{"formula": "3C-SiC", "sg": "F-43m", "case": "Rh(Si) defect, 3C polytype, charge 0, spin 1/2, about C3v symmetry, nucleus: Si with 4 C at 1.86 to 1.89 Å, 3.12 Å from the atom with the most spin, mean of 3 alike", "xc": "r2SCAN on HSE06 geometries", "Voronoi spin population of the atom [electrons]": 0.021}
{"formula": "zinc-blende GaAs", "sg": "F-43m", "case": "interstitial Ta, net spin 2 μB at charge +1 and 1 μB at charge 0", "xc": "r2SCAN", "remark": "one charge would lose its carrier to a band; such values missed their lab check", "Franck–Condon relaxation energy in charge state +1 after a vertical transition from charge state 0 [eV]": 0.19, "Huang–Rhys factor S for relaxation in charge state +1 from the geometry of charge state 0": 16, "effective phonon energy at charge +1, +1/0 configuration coordinate [meV]": 11, "Franck–Condon relaxation energy in charge state 0 after a vertical transition from charge state +1 [eV]": 0.18, "Huang–Rhys factor S for relaxation in charge state 0 from the geometry of charge state +1": 14, "effective phonon energy at charge 0, +1/0 configuration coordinate [meV]": 12}
{"formula": "InAlP2", "sg": "P-4m2", "case": "Ti on In's site", "xc": "DD-RSH-CAM", "shortest Ti–P bond length, q = +1 [Å]": 2.39, "Ti dopant offset from the lattice site at q = +1 [Å]": 0.01, "shortest Ti–P bond length, q = 0 [Å]": 2.46, "Ti dopant offset from the lattice site at q = 0 [Å]": 0.01, "shortest Ti–P bond length, q = -1 [Å]": 2.51, "Ti dopant offset from the lattice site at q = -1 [Å]": 0.01}
{"formula": "MoOCl3_ads → MoOCl2_ads + Cl_ads on silicon-terminated Mo5Si3(110)", "xc": "harmonic transition-state theory on RPBE//rev-vdW-DF2", "remark": "a bond is so stretched that an adsorbate may be little more than its pieces; the barrier may be too low, as DFT didn't follow the whole path", "log10 k_fwd (s⁻¹) at 200 °C": 10.9, "log10 k_fwd (s⁻¹) at 300 °C": 11.2, "log10 k_fwd (s⁻¹) at 400 °C": 11.4}
{"formula": "IrCl(CO)3* → Ir(CO)3* + Cl* step on IrSi(011) with Si termination, axes b < a < c, and 7.6 I per nm² preadsorbed", "case": "1.57 nm² cell", "xc": "harmonic transition-state theory on rev-vdW-DF2", "remark": "this method missed its lab check on clean surfaces' barriers; the saddle has no imaginary mode on a rigid slab; the layer rearranges into a higher form than its reference, and a lower one may exist; may be too fast, as any rise to the separated fragments isn't counted", "log10 k_fwd (s⁻¹) at 200 °C": -12.9, "log10 k_fwd (s⁻¹) at 300 °C": -8.9, "log10 k_fwd (s⁻¹) at 400 °C": -6.0, "decadic logarithm of the reactive sticking coefficient at 300 °C in the absence of blocking by the layer": -21.4}
{"formula": "the reaction Ti(C6H6)2* → Ti(cyclo[CCHCHCHCHCH])(C6H6)* + H* on Si/Ti-terminated Ti5Si3(0001)", "xc": "rev-vdW-DF2", "remark": "this method missed its lab check; the program warned about an electronic state", "energy barrier for the surface reaction from the adsorbed initial state [eV]": 0.14, "transition-state energy referenced to the vapor-phase reactant [eV]": -2.43}
{"formula": "amorphous In-Ga-Zn-O (In:Ga:Zn = 2:1:2)", "case": "metal atom (of those within 4 Å) whose 1s level changes most at an O vacancy (charge +2)", "xc": "LAK on r2SCAN geometries", "remark": "such values missed their lab check; a learned potential made the glass; some sites include a lasting rearrangement of the glass", "⁶⁷Zn QCC magnitude (C_Q), avg. of 12 sites where the metal is Zn [MHz]": 29.6, "min abs(C_Q) of ⁶⁷Zn over 12 sites where the atom is Zn [MHz]": 17.9, "⁶⁷Zn NMR quadrupolar coupling magnitude abs(C_Q), highest of 12 Zn sites [MHz]": 52.8, "⁶⁷Zn NQCC (C_Q) magnitude scatter (1σ, N = 12 Zn sites) [MHz]": 13.6, "average absolute quadrupolar coupling constant C_Q of Zn-67, 3 sites bonded to 3 O [MHz]": 51.4, "average absolute quadrupolar coupling constant C_Q of Zn-67, 9 sites bonded to 4 O [MHz]": 22.4}
{"formula": "transition state for the protolysis reaction WBr5 + CH3CH(CH3)OH → W(CH3CH(CH3)O)Br4 + HBr in the gas phase", "case": "doublet path", "xc": "ωB97X-D3(BJ)", "imaginary frequency magnitude [cm-1]": 916, "overall charge on the first reactant's atoms by Hirshfeld (stockholder) partitioning [e]": -0.12, "spin density summed over the first reactant's atoms": 1.00}
{"formula": "first transition state in the aqueous cleavage of the Ge-Ge bond of Ge(GeH3)(OH)2-GeH3 (a cluster model of germanium) by HF2⁻", "case": "2 further explicit waters, etchant at 1 mol/L, direct path with no adduct; at this point: Ge-F forms and Ge-Ge breaks", "xc": "B3LYP-D4/C-PCM", "Ge–Ge distance to the leaving group [Å]": 3.557, "imaginary frequency magnitude [cm-1]": 40, "interatomic distance r(Ge-F) for the developing bond [Å]": 1.826, "angle between the forming bond and the leaving-group bond [deg]": 165}
{"formula": "splitting of surface-bound SiH2I2 into adsorbed SiH2I and one iodine adatom on the silicon-terminated (112) face of tetragonal WSi2 precovered with 6.4 bromine atoms per square nanometer", "case": "1.24 nm² cell", "xc": "harmonic transition-state theory on RPBE//rev-vdW-DF2", "remark": "the surface itself rearranges; the layer rearranges into a higher form than its reference, and a lower one may exist; the layer has a lower arrangement that the search missed", "log10 of the reverse rate constant in s⁻¹ at 300 °C, per site at unit coverages": 1.8}
{"formula": "baddeleyite (ZrO2)", "case": "(Ge(Zr)–F(i)) defect complex, charge 0, spin 1/2, about C1 symmetry, nucleus: Zr with 7 O at 2.08 to 2.36 Å and 1 F at 2.15 Å, 2.21 Å from the atom with the most spin", "xc": "HSE06", "remark": "a lower, rearranged state exists; the isotropic part is numerically unsure by about 3 MHz; the isotropic part lacks core polarization", "a_iso(⁹¹Zr) [MHz]": 13.7}
{"formula": "aqueous cleavage of the Si-N bond of Si(OSi(OH)3)(OH)2-NHSiH3 (a cluster model of nitride with silica on it) by two HF", "case": "3 further explicit waters, etchant at 1 mol/L, its parts already together, associative path", "xc": "PBE0-D3(BJ)/SMD//B3LYP-D4", "remark": "this method missed its lab check; the change with temperature is unreliable; ωB97M-V's Si-N barriers are far below those from measured etch rates", "log10(k_Eyring/s⁻¹) per bond at 80 °C with 1 mol/L pre-associated etchant": 6.3}
{"formula": "the reaction AlH3(N(CH3)3)* → AlH3* + N(CH3)3* on Al/Cu-terminated θ-CuAl2(101)", "xc": "harmonic transition-state theory on RPBE//rev-vdW-DF2", "remark": "the barrier may be far too high, as the path may not begin at the reactant's lowest pose; it probably has a faster way to split", "log10 of the reverse rate constant in s⁻¹ at 300 °C, per site at unit coverages": 8.8, "log10 of the fraction of gas-phase collisions with the surface that lead to reaction at 300 °C": -5.8}
{"formula": "amorphous In-Ga-Zn-O (In:Ga:Zn = 4:1:1)", "case": "O atom (bonded to 2 In and 1 Zn; 3.60 Å from the defect) at an O vacancy (charge 0; the missing O was bonded to 4 In; nearest metals In at 2.0 Å, In at 2.1 Å, In at 2.5 Å, In at 2.7 Å and Ga at 3.4 Å)", "xc": "r2SCAN", "remark": "such values missed their lab check; a learned potential made the glass", "¹⁷O quadrupole coupling constant (C_Q) [MHz]": 3.96, "asymmetry parameter η of the electric field gradient tensor": 0.46}
{"formula": "alpha-quartz SiO2", "sg": "P3221", "case": "(Mg(Si)–V(O)) defect complex, net spin 1 μB at charge +1 and 0 μB at charge 0", "xc": "HISS", "remark": "this method missed its lab check", "E(1+/0) - E_VBM [eV]": 2.00, "E_CBM - E(1+/0) [eV]": 6.98}
{"formula": "MnCl2 surface with (10-14) orientation", "case": "reaction Mn* + 2 Cl* + 2 H2O(g) → Mn vacancy + Mn(OH)2(g) + 2 HCl(g) at a top Mn atom (originally bonded to 5 Cl), 1.58 nm² cell", "xc": "HSE06-D3(BJ)//r2SCAN+rVV10", "remark": "r2SCAN+rVV10 missed its lab check on which materials etch", "overall reaction energy per removed atom [eV]": 4.93}
{"formula": "Si", "case": "(As(Si)–S(Si)) defect complex, charge 0, spin 1/2, about Cs symmetry, nucleus: Si with 4 Si at 2.35 to 2.37 Å, 3.75 Å from the atom with the most spin, mean of 2 alike", "xc": "HSE06", "remark": "the cell is far too small for this state; the isotropic part lacks core polarization", "isotropic HFCC of ²⁹Si [MHz]": -18.4, "silicon-29 dipolar hyperfine coupling constant (A∥ − A_iso)/2 [MHz]": -0.87}
{"formula": "PtAl2", "sg": "Fm-3m", "case": "Sb on Pt's site, rich limits set by the pure elements or spontaneous vacancies, ignoring other compounds", "xc": "PBEsol on r2SCAN geometries", "remark": "not checked against measurements", "heat of solution of bulk antimony at the Pt-rich limit [eV]": 2.36, "heat of solution of bulk antimony at the Al-rich limit [eV]": -0.24}
{"formula": "SiO2/Si3N4 interface", "case": "added Se atom (bonded to 3 Si at 2.41 to 2.50 Å; 3.7 Å into the amorphous Si3N4 from the interface) at an N dangling bond (backed by two Si) with Se in place of the N (charge -2; 3.7 Å into the amorphous Si3N4 from the interface) in a stack", "xc": "PBEsol ΔSCF on HSE06 geometries", "remark": "atoms' shifts narrowly missed their lab check; one small model of the interface; atoms move off their sites", "offset of the Se 3d binding energy, referenced to the amorphous Si3N4 VBM, from the vacuum-referenced value for H2Se vapor [eV]": -10.59}
{"formula": "isolated Hf adatom at the B-type step (triangular microfacet) on Zn(0001)", "xc": "PBEsol", "remark": "the same calculation in r2SCAN+rVV10 missed its lab check on barriers; probably depends on the cell's size", "hop barrier on the terrace at the top of the step [eV]": 0.914}
{"formula": "reaction Al(CH3)* → Al* + CH3* on Al/Rh-terminated RhAl(110) precovered with 4.0 Cl per nm²", "case": "1.01 nm² cell", "xc": "r2SCAN+rVV10//rev-vdW-DF2", "remark": "this method puts whole depositions too far uphill; the layer rearranges into a higher form than its reference, and a lower one may exist; an adsorbed state may be short-lived", "reaction energy E_rxn, non-interacting separate adsorbates [eV]": 1.67}
{"formula": "carbon interstitial (C_i) in the vicinity of the Al2O3–4H-SiC(0001) interface", "case": "0.5 Å into the amorphous Al2O3 from interface 2, the C face, (000-1), of 4H-SiC against Al2O3, bonded to 1 C + 3 Si at charge +2, bonded to 2 Al + 1 C + 1 Si at charge -4", "xc": "HISS", "remark": "one site in one model; includes a wider rearrangement of the stack; involves a charge that breaks a bond of the interface's own; the defect moves or rebonds away from this site; not converged with the cell's size; the same calculation in HSE06 missed its lab check", "disproportionation energy U_eff for 2 D^q → D^(q+1) + D^(q−1), q = -3 [eV]": 0.24}
{"formula": "fluorinated MgO(111), with 13.1 bridging F per nm²", "case": "recoil ejection of MgF3 from the surface, kick along the outward normal to the group MgF3 as a whole with ligands that it shared with its neighbours, which has 3 Mg-O and 6 F-Mg bonds to the surface and whose Mg lies 0.96 Å below the highest atom, 0.91 nm² cell at 0 K", "xc": "r2SCAN", "mean magnesium-oxygen bond length to the surface before the kick [Å]": 2.10, "mean fluorine-magnesium bond length to the surface before the kick [Å]": 1.96, "mean internal Mg-F bond length of the group before the kick [Å]": 1.96, "Q_Bader(group) before recoil [e]": -0.90, "initial Bader charge of the Mg recoil atom [e]": 1.68, "average Bader charge on the bonded Mg neighbours prior to recoil [e]": 1.68}
{"formula": "amorphous In-Ga-Zn-O (In:Ga:Zn = 1:4:1)", "case": "O atom (bonded to 1 In and 2 Ga; 3.93 Å from the defect) at interstitial H (charge -1; as a hydroxyl; nearest metals Ga at 2.5 Å, Ga at 2.6 Å, In at 2.8 Å, Ga at 2.8 Å and Ga at 3.6 Å)", "xc": "r2SCAN", "remark": "not checked against measurements; a learned potential made the glass; metals trap two of the electrons, and in HSE06 such forms are almost never as stable as charge +1; without the cell's charged background, about 0.2 eV higher per unit of positive charge; with the core hole its sign may differ", "initial-state O 1s binding energy relative to the average for oxygen in the defect-free film [eV]": -0.18, "initial-state O 1s core-level binding energy shift relative to the same atom in the defect-free structure [eV]": 0.00}